crystal & space group & system & theory & d$_{NN}$(W), bulk, q = +1 [Å] & Lowdin charge of W, bulk defect in charge state +1 [e] & Hirshfeld magnetic moment of W in the bulk in charge state +1 [μ_B] \\
\hline
silicon carbide & P6$_3$mc, No. 186 & substitutional W on the Si site at the Si-core 30° Shockley partial in the basal plane, 4H polytype, Burgers vector 1/3⟨1-100⟩, line along ⟨11-20⟩, glide plane (0001), core structure: glide set, with its core atoms paired along the line, one defect per 12.3 Å of line & r²SCAN & 1.98 & 1.18 & 0.67 \\